Simulation summary

crystal & system & method & remark & result \\
\hline
adsorbed Ni(CH₂CHCH) on Ni–Si-terminated NiSi(010) (lattice constants ordered b < a < c) & - & RPBE//rev-vdW-DF2 & the same calculation in rev-vdW-DF2 missed its lab check & E_f [reference phases: Ni(s), CH₄(g), H₂(g)] 2.75 eV \\
interstitial oxygen near the interface between amorphous La₂O₃ and the underlying amorphous SiO₂ & interface 1, 1.8 Å deep in a-La₂O₃, charge +2 with 4 La neighbours, charge -2 with 4 La neighbours, Fermi energy at the a-La₂O₃ valence-band top, O₂-molecule reservoir & HISS & one site in one model; the defect moves or rebonds away from this site; not converged with the cell's size; not checked against measurements & formation energy for a defect charge of +1 -1.72 eV; formation energy for a defect charge of 0 -0.52 eV \\
SiHI₂ adsorbed on (112)-oriented, Si-terminated tetragonal WSi₂ after predeposition of 14.5 Si atoms per nm² & 1.24 nm² surface supercell & rev-vdW-DF2 & this method missed its lab check on clean surfaces; an adsorbed state may be short-lived; the search may have missed a lower arrangement of the layer & E_form (ref. HI(g), SiH₄(g), H₂(g)) -2.72 eV; change in adsorbate binding energy from the clean surface (positive = weakened, negative = strengthened) -0.02 eV \\
cyclo[C(CH3)(SiCl2)CHCHCHCH] adsorbed on Si-terminated HfSi(210) (axes b < c < a) & - & RPBE//rev-vdW-DF2 & the same calculation in rev-vdW-DF2 missed its lab check & formation energy with CH₄(g), SiH₄(g), HCl(g) and H₂(g) as reference species 5.67 eV \\
interstitial H near the SiO₂/4H-SiC interfaces on both polar faces (model 3) & 2.0 Å into the amorphous SiO2 from interface 2, the C face, (000-1), of 4H-SiC against SiO2, bonded to 1 C at charge +1, bonded to 1 C at charge -1, Fermi level at the VBM of 4H-SiC, against H2 molecules & r2SCAN meta-GGA & one site in one model; its depth differs with its charge; not checked against measurements & formation energy for a defect charge of +1 -0.20 eV \\
AlH3Cl adsorbed on Al-terminated NiAl(100) & - & rev-vdW-DF2 & this method missed its lab check & E_f [reference phases: Al(s), HCl(g), H₂(g)] -3.37 eV \\
PF₃-precovered Ru(0001) (2.9 PF₃ per nm²) with adsorbed C₂H₅ & 1.02 nm² surface supercell & RPBE//rev-vdW-DF2 & the same calculation in rev-vdW-DF2 missed its lab check on clean surfaces & ΔE_form (ref. CH₄(g) and H₂(g)) 1.73 eV; change in adsorbate binding energy from the clean surface (positive = weakened, negative = strengthened) 0.09 eV \\
CHCF₂ adsorbed on the Rh (100) facet & - & optB88-vdW//rev-vdW-DF2 & the same calculation in rev-vdW-DF2 missed its lab check & E_form (ref. CH₄(g), HF(g), H₂(g)) 2.78 eV \\
interstitial O in amorphous InGaZnO4 of low density (5.53 g/cm³) & at a site where it rests at charge 0 as a peroxide ion, with O bonded to Ga at 1.86 Å, and O bonded to Zn at 2.12 Å, Zn at 2.14 Å, In at 2.22 Å, Fermi level at the conduction band minimum, against ½O2 & r2SCAN meta-GGA & a learned potential made the glass; not checked against measurements, and a related check on crystals missed; one site in one model; a lower form exists & energy of formation for charge state -2 -0.92 eV \\
Rh(cyclo[CCHCHCHCH]) adsorbed on Al/Rh-terminated RhAl(110) precovered with 3.0 Cl per nm² & 1.01 nm² surface supercell & r²SCAN+rVV10//rev-vdW-DF2 & the same calculation in rev-vdW-DF2 missed its lab check on clean surfaces & E_f [reference phases: Rh(s), CH₄(g), H₂(g)] 6.68 eV \\
In_Hf point defect close to the interface of amorphous HfO₂ on amorphous InGa₃Zn₂O₈ & 1.8 Å inside a-HfO₂ from interface #1, 6 oxygen neighbours, Fermi level at the amorphous InGa₃Zn₂O₈ VBM, relative to bulk tetragonal In and hcp Hf & r2SCAN meta-GGA & one site in one model; not checked against measurements & formation energy for a defect charge of +1 6.39 eV; formation energy for a defect charge of 0 7.47 eV; formation energy for a defect charge of -1 8.03 eV \\
N(CH₃)₂ on the Al-terminated (110) surface of D0₂₃ ZrAl₃ & - & optB88-vdW//rev-vdW-DF2 & the same calculation in rev-vdW-DF2 missed its lab check & E_form (ref. CH₄(g), NH₃(g), H₂(g)) 0.18 eV \\
near-interface interstitial H atom in the pseudomorphic Al₀.₅Ga₀.₅N-on-GaN(0001) stack & 6.3 Å into the Al0.5Ga0.5N from interface 1, the Ga face, (0001), of GaN against Al0.5Ga0.5N, bonded to 1 Ga + 1 N at charge +1, bonded to 1 Al + 2 Ga at charge -1, Fermi level at the VBM of GaN, against H2 molecules & HISS & one site in one model; its depth differs with its charge; not checked against measurements & formation energy for a defect charge of +1 -1.27 eV; formation energy for a defect charge of -1 5.47 eV \\
H adsorbed on the Si-terminated (112) surface of tetragonal MoSi₂ with 6.5 preadsorbed Br atoms per nm² & 1.24 nm² surface supercell & r²SCAN+rVV10//rev-vdW-DF2 & the same calculation in rev-vdW-DF2 missed its lab check on clean surfaces; the surface itself rearranges; the layer has a lower arrangement that the search missed & formation energy referenced to gas-phase H₂ -0.24 eV; change in adsorbate binding energy from the clean surface (positive = weakened, negative = strengthened) 0.39 eV \\
CH₂CH on η2-CuAl(001) with mixed Al/Cu termination (cell axes ordered b < c < a) & - & r²SCAN+rVV10//rev-vdW-DF2 & the same calculation in rev-vdW-DF2 missed its lab check & ΔE_form (ref. CH₄(g) and H₂(g)) 2.44 eV \\
Ru(cyclo[C(CHCH3)CHCHCHCH]) adsorbed on Ru/Si-terminated CsCl-type RuSi(110) precovered with 12.3 Si per nm² & 0.97 nm² surface supercell & rev-vdW-DF2 & this method missed its lab check on clean surfaces; the surface itself rearranges & E_f [reference phases: Ru(s), CH₄(g), H₂(g)] 6.39 eV; change in adsorbate binding energy from the clean surface (positive = weakened, negative = strengthened) -0.62 eV \\
SiH₂Cl adsorbed on Co-precovered (5.4 nm⁻²) Si-terminated CoSi₂(111) & 1.12 nm² surface supercell & r²SCAN+rVV10//rev-vdW-DF2 & the same calculation in rev-vdW-DF2 missed its lab check on clean surfaces; may include the slab's own magnetism & E_form (ref. SiH₄(g), HCl(g), H₂(g)) -3.34 eV; change in adsorbate binding energy from the clean surface (positive = weakened, negative = strengthened) -1.45 eV \\
interstitial O near the interface of SiO2 on Si0.75Ge0.25(110) strained to Si & 0.3 Å into the amorphous SiO2 from interface 1, bonded to 2 Si at charge 0, Fermi level at the VBM of Si0.75Ge0.25, against O2 molecules & r2SCAN meta-GGA & one site in one model; the defect moves or rebonds away from this site; not checked against measurements & formation energy for a defect charge of 0 -3.51 eV \\
AlF₂ adsorbate on the Al/Ru-terminated RuAl(110) facet & - & rev-vdW-DF2 & this method missed its lab check & E_f [reference phases: Al(s), HF(g), H₂(g)] -4.10 eV \\
near-interface interstitial O atom in the Al₂O₃-on-GaN(0001) stack & 5.1 Å into the amorphous Al2O3 from interface 2, the N face, (000-1), of GaN against Al2O3, bonded to 2 Al + 1 O at charge 0, bonded to 3 Al at charge -2, Fermi level at the VBM of GaN, against O2 molecules & r2SCAN meta-GGA & one site in one model; the defect moves or rebonds away from this site; its depth differs with its charge; not checked against measurements & formation energy for a defect charge of -1 1.17 eV \\
CH₂CH₂OH adsorbed on the (111) face of iridium already covered with 1.9 cyclopentadienyl ligands per square nanometer & 1.61 nm² surface supercell & rev-vdW-DF2 & this method missed its lab check on clean surfaces; the layer has a lower arrangement that the search missed & E_form (ref. CH₄(g), H₂O(g), H₂(g)) 1.36 eV \\
SiH₃SiH₂SiH₂ adsorbed on Ni-precovered (15.6 nm⁻²) Si-terminated NiSi₂(111) & 1.15 nm² surface supercell & RPBE//rev-vdW-DF2 & the same calculation in rev-vdW-DF2 missed its lab check on clean surfaces; an adsorbate has partly split; an adsorbed state may be short-lived & ΔE_form (ref. SiH₄(g) and H₂(g)) -2.26 eV \\
adsorbed OH on the Ni-terminated δ-phase Ni₂Si(100) slab (lattice parameters b < a < c) with a preadsorbed Si coverage of 15.3 nm⁻² & 1.05 nm² surface supercell & r²SCAN+rVV10//rev-vdW-DF2 & the same calculation in rev-vdW-DF2 missed its lab check on clean surfaces & ΔE_form (ref. H₂O(g) and H₂(g)) -1.15 eV; change in adsorbate binding energy from the clean surface (positive = weakened, negative = strengthened) -0.36 eV \\
SiH2Cl adsorbed on Co/Si-terminated CoSi(100) precovered with 4.3 PF3 per nm² & 1.17 nm² cell & RPBE//rev-vdW-DF2 & the same calculation in rev-vdW-DF2 missed its lab check on clean surfaces & E_form (ref. SiH₄(g), HCl(g), H₂(g)) -0.51 eV; change in adsorbate binding energy from the clean surface (positive = weakened, negative = strengthened) 0.87 eV \\
arsenic on the aluminum site near the interface of Al₂O₃ on cation-terminated In₀.₅Ga₀.₅As(001) & 5.8 Å into the amorphous Al2O3 from interface 1, the upper cation-terminated (001) face of In0.5Ga0.5As against Al2O3, at a site bonded to 5 O, Fermi level at the VBM of In0.5Ga0.5As, against grey As and fcc Al & r2SCAN meta-GGA & one site in one model; includes a wider rearrangement of the stack; not converged with the cell's size; not checked against measurements & formation energy for a defect charge of 0 5.34 eV \\
an O vacancy near the interface of amorphous SiO2 on β-Ga2O3(-201) & 2.9 Å into the β-Ga2O3 from interface 1, at a site bonded to 4 Ga, Fermi level at the VBM of β-Ga2O3, against O2 molecules & r2SCAN meta-GGA & one site in one model; not converged with the cell's size; not checked against measurements & formation energy for a defect charge of +2 0.67 eV; formation energy for a defect charge of -2 10.58 eV \\
interstitial F in amorphous Ga-Zn oxide (Ga:Zn = 1:1) & at a site where it rests at charge -1 as a fluoride ion, with F bonded to Zn at 1.94 Å, Zn at 1.99 Å, Fermi level at the conduction band minimum, against ½F2 & HISS & a learned potential made the glass; not checked against measurements; one site in one model; includes a lasting rearrangement of the glass & energy of formation for charge state -1 -4.38 eV \\
N_O point defect close to the interface of amorphous Al₂O₃ on amorphous InGaZnO₄ & 5.2 Å into the amorphous Al2O3 from interface 2, at a site bonded to 3 Al, Fermi level at the VBM of amorphous InGaZnO4, against N2 molecules and O2 molecules & r2SCAN meta-GGA & one site in one model; a nearby site is lower; a lower state of another sort isn't counted; includes a wider rearrangement of the stack; not converged with the cell's size; an unsure charge correction; not checked against measurements & formation energy for a defect charge of +4 0.25 eV \\
substitutional Cl on the O site in amorphous Ga-Zn-O (Ga:Zn = 5:1) & O site originally coordinated by three Ga at 1.86, 1.86 and 1.95 Å, Fermi level at the CBM, relative to ½Cl₂ and ½O₂ & HISS & a learned potential made the glass; not checked against measurements; one site in one model; includes a lasting rearrangement of the glass & energy of formation for charge state +1 2.54 eV \\
Ni(EtCp) adsorbed on Al-terminated Ni2Al3(10-11) & - & rev-vdW-DF2 & this method missed its lab check & E_f [reference phases: Ni(s), CH₄(g), H₂(g)] 4.51 eV \\
interstitial O near the interface of amorphous HfO2 on monolayer WSe2 & 0.2 Å into the monolayer WSe2 from interface 1, bonded to 1 Hf + 1 Se at charge 0, bonded to 3 Hf at charge -2, Fermi level at the VBM of monolayer WSe2, against O2 molecules & HISS & one site in one model; not checked against measurements & formation energy for a defect charge of 0 -0.74 eV; formation energy for a defect charge of -1 0.53 eV \\
an O vacancy near the interface of orthorhombic HfO2(100) on amorphous SiO2 & 5.7 Å into the orthorhombic HfO2 from interface 2, at a site bonded to 3 Hf, Fermi level at the VBM of orthorhombic HfO2, against O2 molecules & HSE06 hybrid DFT & one site in one model; a nearby site is lower; a lower state of another sort isn't counted; not checked against measurements & formation energy for a defect charge of +2 -1.14 eV \\